{"compound": "F2 I1 K2 Na1", "space_group": "#123", "system": "compare: mixture", "method": "DFT-LDA", "V_0 (LDA) [Å³/atom]": 21.02, "LDA formation energy [eV/atom]": -2.418}
{"compound": "Cl6 Cs1 Nb1", "space_group": "#15", "method": "HSEsol", "magnetization M [Bohr magnetons per atom]": 0.0}
{"compound": "Al1 F6 Y1", "space_group": "#74", "method": "r2SCAN meta-GGA", "magnetization M [Bohr magnetons per atom]": 0.0}
{"compound": "HgAuI3", "space_group": "Cc", "method": "r2SCAN+rVV10", "modulus of rigidity (G) [GPa]": 5, "Young's modulus E [GPa]": 14}
{"compound": "F2 Ge1", "space_group": "#19", "measured": "formation enthalpy -157.35 kcal/mol (298 K)", "method": "r2SCAN+D4", "enthalpy of formation [eV/atom]": -2.2}
{"compound": "Ag1 O3 Te1 Tl1", "space_group": "#45", "method": "r2SCAN meta-GGA", "r2SCAN electronic dielectric constant": 5.42}
{"compound": "Li8Sb2Te", "space_group": "Immm", "method": "r2SCAN meta-GGA", "magnetization M [Bohr magnetons per atom]": 0.0}
{"compound": "Cu2 Gd1 I5", "space_group": "#15", "method": "r2SCAN meta-GGA", "mean atomic volume [Å³/atom]": 35}
{"compound": "CsTiCl3", "space_group": "P63/mmc", "method": "r2SCAN+rVV10", "theoretical E_g (direct) [eV]": 0.85}
{"compound": "CsTaTe3", "space_group": "P63/mmc", "method": "r2SCAN+rVV10", "mean atomic volume [Å³/atom]": 36}
{"compound": "As1 Hg3 I1 O4", "space_group": "#9", "method": "HSE06+D3", "magnetization M [Bohr magnetons per atom]": 0.0}
{"compound": "B1 Be1 H6 K1", "space_group": "#4", "method": "DFT (PBE)", "enthalpy of formation [eV/atom]": -0.2}